First-principles data

When TlHf₂C (space group P6₃/mmc) is calculated with r2SCAN, the density of states within about 0.4 eV of the Fermi level is 0.255 states/eV per atom.

We ran HSE06 on In(Al) in cubic titanium trialuminide (1 in 24) and found that its density of states within about 0.4 eV of the Fermi level is 0.445 states/eV per atom.